Calculated properties

PBEsol run on K₅AgO₂Te (P4/mmm) finished: K0 = 24 GPa
SevenNet-l3i5 (machine-learned potential) run on Ga₆NP₄As (P3m1) finished: softest optical mode frequency at q = 0 (negative if unstable) = 40.94 cm⁻¹